formula, symmetry, system, theory, remark, result
pristine Mo(110), -, "reaction C5H14NSi* + H2O → SiMe3(NMe2) + OH* at a full inhibitor layer of (dimethylamino)trimethylsilane (bound by SiMe3(NMe2) → SiC5H14N* + ½ H2; 2.0 per nm²), 1.54 nm² slab cell, gas phase at 10 Pa", transition-state theory on r2SCAN+rVV10, this method missed its lab check on layers' densities and losses; includes a rearrangement of the surface, Arrhenius activation energy for reaction from the adsorbed state (250 °C) 0.47 eV; log10 of the prefactor of the reaction from the adsorbed state in s⁻¹ at 250 °C 12.7; log10[k(250 °C)/s⁻¹] for the adsorbed precursor state reacting 8.1
"atomic Cl adsorbed on 4H-SiC(0001), with one OH on each top Si atom", -, adsorbate surface density 1.02 × 10¹⁸ m⁻², RPBE-D3//r2SCAN+rVV10, "not checked against measurements; a self-trapped state could be lower; the gap nearly closes, so it's sensitive to the cell and method; an idealized termination", "adsorption energy, defined as E(adsorbate/surface) − E(surface) − E(free adsorbate) -0.33 eV; adsorption energy per half Cl2 molecule consumed, free Cl2 as reference 0.96 eV"
amorphous HfO2 with 6.7 OH per nm², -, "reaction [C2H5O]* + Hf(NMe2)4 → NMe2* + [C2H5O]Hf(NMe2)3 (Hf(NMe2)4 = tetrakis(dimethylamido)hafnium) at a full inhibitor layer of ethanol (bound by EtOH + OH* → C2H5O* + H2O; 5.9 per nm²), less one molecule per cell,, 1.19 nm² cell, gas at 10 Pa", transition-state theory on optB88-vdW//r2SCAN+rVV10, not checked against measurements; a higher saddle may lie on the way; an unconfirmed saddle; one patch of a glass that a learned potential made; with estimated vibrations, "log10 of the site-normalized net reaction rate in s⁻¹ at 150 °C, with competing channels neglected -24.1; log10 of the site-normalized net reaction rate in s⁻¹ at 250 °C, with competing channels neglected -21.0; log10 of the site-normalized net reaction rate in s⁻¹ at 350 °C, with competing channels neglected -18.8"
the reaction W(C2H5)F3* → W(C2H5)F2* + F* on W(110), -, -, rev-vdW-DF2, this method puts whole depositions too far uphill, "energy change of the surface reaction, each species adsorbed on its own -0.16 eV"
gaseous NEt3, -, name: triethylamine, ωB97X-D3(BJ), -, Hirshfeld charge q(CH3) per group 0.01 e; Hirshfeld q_min(CH2) 0.04 e; Hirshfeld charge of the most positive CH2 group 0.06 e; Hirshfeld charge of the nitrogen atom -0.16 e
clean p(2×2)-reconstructed Si(100) surface with asymmetric dimers, -, "band of the twist of CH2 bonded to C and N (mixed with the wag of CH2 bonded to C and N; 4 modes per cell) at the reacting site after the step Hf(NEtMe)4 → Hf(NEtMe)3* + NEtMe*, A_cell = 1.2 nm²", GGA-PBEsol, the product may have lower forms, harmonic vibrational frequency (intensity-weighted average) 1273 cm-1
bixbyite In2O3, Ia-3, "W on In's site next to a vacancy of In, charge 0, on the In site with 6 O at 2.18 Å and the In site with 6 O at 2.13 to 2.23 Å, atom: In with 6 O at 2.09 to 2.45 Å, 3.4 Å from the defect", r2SCAN meta-GGA, -, QTAIM atomic charge of In in the ground state 1.93 e; shift in the QTAIM atomic charge of In from its value in the defect-free crystal 0.00 e
decomposition of surface-bound SiBr2N(CH3)2 to surface-bound N(CH3)2 and SiBr2 on silicon-terminated tetragonal WSi2(112), -, -, harmonic transition-state theory on r2SCAN+rVV10//rev-vdW-DF2, the same calculation in rev-vdW-DF2 missed its lab check on barriers, "lg(k_fwd/s⁻¹) at 200 °C 10.2; lg(k_fwd/s⁻¹) at 300 °C 10.8; lg(k_fwd/s⁻¹) at 400 °C 11.1; log10(k_rev/s⁻¹) at 300 °C, per site at unit coverages 9.7"
"hexagonal AlN (layered, basal planes fixed flat) with site occupancies of 4.17% Hf (cation) and 4.17% C (anion)", -, "zero external stress, random alloy modelled by one Al46Hf2C2N46 SQS", GGA-PBEsol, not checked against measurements, a-axis lattice parameter 3.323 Å; unit-cell parameter c 4.192 Å
"dried amorphous SiO2, with strained, exposed Si and 1.4 free OH per nm²", -, "reaction SiH4 → SiH3* + H*, 1.45 nm² cell, gas at 10 Pa", transition-state theory on HSE06-D3(BJ)//r2SCAN+rVV10, "r2SCAN+rVV10 missed its lab check on sticking probabilities; one patch of a glass that a learned potential made; the product can fall back, so it assumes a further step that takes 1 s; the slab has a lower form; with estimated vibrations", "log10 of the site-normalized net reaction rate in s⁻¹ at 150 °C, with competing channels neglected 0.5; log10 of the site-normalized net reaction rate in s⁻¹ at 250 °C, with competing channels neglected 0.6; log10 of the site-normalized net reaction rate in s⁻¹ at 350 °C, with competing channels neglected -0.5; log10 of the site-normalized net reaction rate in s⁻¹ at 450 °C, with competing channels neglected -2.0"
ZB indium monoarsenide, -, "substitutional Hf impurity at the In site (Hf_In), q = +1, defect density 1×10²⁰ cm⁻³, without phonon-carrier scattering", HSE06 (partly with r2SCAN force constants) + T-matrix and Boltzmann transport, the same calculation in r2SCAN missed its lab check on dopants that give free carriers; the defect's scattering is probably a little low, average phonon-defect scattering rate at 0.5 THz due to force-constant changes only 0.089 ns⁻¹; average phonon-defect scattering rate at 1 THz due to force-constant changes only 2.8 ns⁻¹; average phonon-defect scattering rate at 1.5 THz due to force-constant changes only 27 ns⁻¹; average phonon-defect scattering rate at 2 THz due to force-constant changes only 42 ns⁻¹
dissociation of ZrFCl2 into ZrCl2 and F in the gas phase, -, -, ωB97M-V//ωB97X-D3(BJ), not checked against measurements, dissociation energy at 0 K 6.83 eV
"ZrO2(-111) (monoclinic, hydroxylated, 2.3 terminal OH + 2.3 bridging OH + 2.3 H2O per nm²)", -, surface O atom (bonded to 3 Zr; 2.3 Å below the surface's top heavy atom; one of 6 alike), HSE06 ΔSCF on r2SCAN+rVV10 geometries, "its lab check passed, but had no case like this", vacuum-referenced O 1s core-level binding energy calibrated against one experimental peak 534.16 eV; O 1s binding energy shift relative to the substrate peak -0.35 eV
trigonal lithium metaniobate, -, substitutional Al impurity at the Nb site (Al_Nb), r2SCAN meta-GGA, -, unpaired-spin count for q = +4 0.0; unpaired-spin count for q = +3 1; unpaired-spin count for q = +2 0.0; unpaired-spin count for q = +1 1; unpaired-spin count for q = 0 0.0; unpaired-spin count for q = -2 0.0
gas-phase reaction Hf(iPr)4 → HfH(iPr)3 + propene, -, -, PBE0-D3(BJ), not checked against measurements; the saddle lies below the separated products, "ΔH‡ (298 K), one step 112.9 kJ/mol; entropy change from reactants to transition state at 298 K and 1 bar, one step -27 J/(mol K)"
O vacancy near the interface of amorphous Al2O3 on bixbyite In2O3(001), -, "7.3 Å into the bixbyite In2O3 from interface 1, total charge +1, reaction: H in the O vacancy → the vacancy + H on a nearby anion", HSE06 hybrid DFT, one path at one site in one model; not checked against measurements, forward energy barrier 1.67 eV; reverse activation energy 0.80 eV; ΔE = E_final − E_initial 0.87 eV